Simulation summary

With rev-vdW-DF2//r2SCAN+rVV10, we obtain for the reaction O-H* + MoF6 → O-MoF5* + HF (with that O pulled off the surface) on hydroxyl-covered ($\bar{1}$11) face of monoclinic-phase HfO$_2$ with 2.3 singly coordinated and 2.3 bridging OH species per nm² (surface cell area 1.31 nm²) (remark: r2SCAN+rVV10 missed its lab check on barriers; a lower path may exist) an energy of the transition state with respect to the separated reactants of -1.36 eV.